- amorphous form of InGaZnO₄, Zn atom (bonded to 4 O; 3.24 Å from the defect) at interstitial H (charge -1; as H on metal; nearest metals Ga at 1.6 Å, In at 2.5 Å, In at 2.8 Å, In at 3.1 Å and Ga at 3.2 Å): LAK on r2SCAN geometries (remark: such values missed their lab check; a learned potential made the glass; usually not the lowest form at this charge; the sign means little, as η is near 1) quadrupole coupling C_Q of ⁶⁷Zn 19.4 MHz
- monoclinic hafnium oxide, Sn substituting for Hf (SnHf), ground-state configuration in each charge state: HSEsol (remark: not checked against measurements) transition level above valence band (0/-2) 4.67 eV, pressure coefficient of the transition level's height above the valence band (0/-2) 54 meV/GPa, pressure coefficient of the transition level's depth below the conduction band (0/-2) -43 meV/GPa
- gallium arsenide, Mo interstitial defect (Moᵢ): HSE distance from the Mo atom to its nearest neighbour, Ga (charge +2) 2.57 Å, distance from the Mo atom to its nearest neighbour, Ga (charge +1) 2.53 Å, distance from the Mo atom to its nearest neighbour, Ga (charge 0) 2.52 Å
- amorphous SiO₂ with F (rearranged, 2.8 O replaced per nm², 2 F added per O removed), 1.45 nm² surface cell: r2SCAN+rVV10 (remark: from a provisional projection; one patch of a glass that a learned potential made) mean ICOHP of the intact back bonds to O before the modification (surface Si bonded to 1 F of the added atoms) -9.01 eV, mean ICOHP of the intact back bonds to O after the modification (surface Si bonded to 1 F of the added atoms) -9.16 eV